CuLi$_2$Sb (space group F$\bar{4}$3m) by r²SCAN → a-axis lattice thermal conductivity at room temperature (r2SCAN, phonon BTE) 3.88 W m⁻¹ K⁻¹, lattice contribution to the thermal conductivity along b at room temperature (Boltzmann transport, r2SCAN meta-GGA) 3.88 W m⁻¹ K⁻¹, lattice contribution to the c-axis thermal conductivity at room temperature from Boltzmann transport theory at the r2SCAN level 3.88 W m⁻¹ K⁻¹, Λ$_{50}$ at room temperature (phonon BTE, r2SCAN) 11.2 nm, isotopically pure average lattice thermal conductivity at room temperature (r2SCAN, BTE) 3.93 W m⁻¹ K⁻¹, Γ$_{4ph}$/Γ$_{total}$ of heat-carrying phonons at room temperature (r2SCAN, BTE) 25.8 %
Zr2Ge (space group I4/mcm) by anisotropic Eliashberg theory in r2SCAN → superconducting transition temperature from anisotropic Eliashberg theory in r2SCAN, including any correction for spin-orbit coupling 0.0 K
Pd2AgGa (space group P4/mmm) by r²SCAN → bulk modulus B 145 GPa
In$_2$S$_2$ScSe$_2$ (space group C2/m), ISPIN = 1 by r2SCAN+rVV10 → calculated smallest direct gap 0.74 eV
MgFe2O4 (space group P4122) by r2SCAN with the gap of HSE06, with independent particles → 248 nm k value of the film 1.14, 248 nm refractive index (RI) of the film 2.15
(110) B20 FeGe surface by r²SCAN → surface formation energy 1.12 J m-2
stannite CuGaS$_4$Zn$_2$ by r2SCAN, for one domain at 0 K → unsigned longitudinal piezoelectric modulus d in the c direction 0.0 pC/N
(100) Ag$_4$CdIn surface (space group F$\bar{4}$3m) by r²SCAN (remark: perhaps lowered by a distortion) → surface formation energy 0.73 J m-2
CaPt$_5$ (space group P6/mmm) by r²SCAN → calculated density 15.49 g cm⁻³, energy relative to competing phases -27 meV/atom, E$_{coh}$ per atom 5.65 eV per atom, density of states at the Fermi level 0.53 per eV per atom
PmZn$_3$ (space group P6$_3$/mmc) by r²SCAN → calculated density 7.27 g cm⁻³, energy relative to competing phases 51 meV/atom, density of states at the Fermi level 0.54 per eV per atom
(100) Bi$_2$CaZn surface (space group P4/nmm) by r²SCAN → surface formation energy 0.40 J m-2
HgMg$_2$S$_4$Zn (space group I$\bar{4}$2m) by Boltzmann equation in r2SCAN → fraction of the phonon thermal conductivity carried by interband tunneling at room temperature (r2SCAN BTE) 3.83 %, max/min LTC anisotropy at room temperature (DFT-r2SCAN + BTE) 1.48, κ$_{lat}$ along the lowest-conductivity axis (T = 300 K, BTE, r²SCAN) 2.94 W m⁻¹ K⁻¹, r2SCAN BTE mode-averaged phonon linewidth normalized by frequency at room temperature 1.99 %, average lattice thermal conductivity at room temperature (r2SCAN) 3.89 W m⁻¹ K⁻¹
B$_4$MnVW$_2$ (space group Pmm2) by r²SCAN → modulus of elasticity in shear 215 GPa, tensile modulus 521 GPa
C$_2$TaTi (space group P4/mmm) by r²SCAN → calculated density 9.85 g cm⁻³, energy relative to competing phases -1 meV/atom, E$_{coh}$ per atom 7.87 eV per atom, density of states at the Fermi level 0.29 per eV per atom
FeIr$_2$ (space group Cmmm) by r²SCAN → calculated density 17.85 g cm⁻³, energy relative to competing phases 43 meV/atom, E$_{coh}$ per atom 6.38 eV per atom, density of states at the Fermi level 0.73 per eV per atom
Cd$_4$MnTe$_5$ (space group I$\bar{4}$) by r²SCAN (remark: without scattering by spins) → a-axis lattice thermal conductivity at room temperature (r2SCAN, phonon BTE) 5.03 W m⁻¹ K⁻¹, lattice contribution to the thermal conductivity along b at room temperature (Boltzmann transport, r2SCAN meta-GGA) 5.03 W m⁻¹ K⁻¹, lattice contribution to the c-axis thermal conductivity at room temperature from Boltzmann transport theory at the r2SCAN level 4.74 W m⁻¹ K⁻¹, isotopically pure average lattice thermal conductivity at room temperature (r2SCAN, BTE) 4.98 W m⁻¹ K⁻¹, largest eigenvalue of κ$_{lat}$ (r2SCAN, phonon BTE, T = 300 K) 5.03 W m⁻¹ K⁻¹
GaAl4Sb5 (space group Imm2) by r²SCAN → largest eigenvalue of κ$_{lat}$ (r2SCAN, phonon BTE, T = 300 K) 43.37 W m⁻¹ K⁻¹, lattice thermal conductivity enhancement on isotopic purification at room temperature (r2SCAN) 2.22 %
Li$_2$MnS$_4$Si (space group I$\bar{4}$) by HSE06, on the structure from r2SCAN, of the electrons alone, at long wavelengths → Δn 0.051, optical refractive index 2.043
HoAsO4 (space group I41/amd) by r²SCAN → calculated density 6.53 g cm⁻³, energy relative to competing phases -302 meV/atom
GeMgO$_3$ ilmenite, temperature: 300, mass of: Mg, mass: 65.4 by Boltzmann equation in the hybrid HSE06, with Mg's mass set to 65.4 → coherence fraction κ$_C$/κ$_L$ at room temperature (HSE06 phonon BTE, one element's mass changed) 2.42 %, HSE06-BTE ratio of four-phonon to total scattering for heat-conducting modes at room temperature, with the mass of one atomic species altered 3.7 %, MFP above which phonons carry half of the heat at room temperature (HSE06 Boltzmann transport, mass of one element altered) 63.1 nm, a-axis phonon thermal conductivity κ$_{ph}$ at room temperature from HSE06 Boltzmann transport with one element's mass artificially changed 15.00 W m⁻¹ K⁻¹, HSE06 phonon thermal conductivity in the b direction at room temperature from Boltzmann transport theory with one element's mass artificially altered 15.00 W m⁻¹ K⁻¹, c-axis lattice thermal conductivity κ$_l$ at room temperature from Boltzmann transport with the HSE06 hybrid functional and a modified mass for one element 12.69 W m⁻¹ K⁻¹
BaH2 (space group Pnma) by r²SCAN → a-axis lattice thermal conductivity at room temperature (r2SCAN, phonon BTE) 5.21 W m⁻¹ K⁻¹, lattice contribution to the thermal conductivity along b at room temperature (Boltzmann transport, r2SCAN meta-GGA) 5.78 W m⁻¹ K⁻¹, lattice contribution to the c-axis thermal conductivity at room temperature from Boltzmann transport theory at the r2SCAN level 5.40 W m⁻¹ K⁻¹, Λ$_{50}$ at room temperature (phonon BTE, r2SCAN) 22.6 nm, isotopically pure average lattice thermal conductivity at room temperature (r2SCAN, BTE) 5.52 W m⁻¹ K⁻¹, Γ$_{4ph}$/Γ$_{total}$ of heat-carrying phonons at room temperature (r2SCAN, BTE) 7.0 %
Al$_4$AsFe$_9$La$_6$ (space group I4/mcm) by r2SCAN+DMFT at 600 K with no U on the anions and a fixed double counting, paramagnetic, from the conductivity under 0.5 eV → ħω_p (DMFT, σ(ω) integrated from 0 to 0.5 eV) 3.82 eV
Er5As4Se (space group Immm) by r²SCAN → r2SCAN λ⟨ω²⟩ with spin-orbit correction where applied 53 meV², logarithmic average phonon frequency ω$_{log}$ in r2SCAN, including any spin-orbit correction 16.1 meV
(010) AgBiO$_8$W$_2$ surface (space group C2/m) by r²SCAN → surface formation energy 0.35 J m-2